Q: What does HSE06 hybrid DFT give for cubic perovskite O3RbTa (at the lattice parameters of KTaO3)?
A: The calculated smallest valence-to-conduction band gap at the same k-point is 3.933 eV.

Task: estimate the AM05 result for rhombohedral ordered Cd0.6Hg0.4Se0.4Te0.6 in R3m.
Answer: atomic volume 32.5 Å3/atom